First-principles data

DFT-r2SCAN gives PdRhTe3 in Cmc2_1 an average interband ε₂ between 800 and 2500 nm of 29. DFT-r2SCAN predicts that Zr2Rh in I4/mmm has an average interband ε₂ between 800 and 2500 nm of 42. DFT-r2SCAN predicts that Pd15AuSn4 in P4/mmm has an average interband ε₂ between 800 and 2500 nm of 56. DFT-r2SCAN gives MgAg6Au in P4/mmm an average interband ε₂ between 800 and 2500 nm of 26. DFT-r2SCAN predicts that Zr2OsSi2 in P4/mbm has an average interband ε₂ between 800 and 2500 nm of 24. DFT-r2SCAN gives HfAl2Ge in I4/mmm an average interband ε₂ between 800 and 2500 nm of 24. DFT-r2SCAN predicts that Hf2Fe2Al in Cmmm has an average interband ε₂ between 800 and 2500 nm of 33. DFT-r2SCAN predicts that Sc3CoPd in Fmmm has an average interband ε₂ between 800 and 2500 nm of 36.